Simulation summary

At the HSE06 hybrid DFT level, norsethite barium magnesium carbonate (space group #166) shows a theoretical direct band gap of 6.15 eV.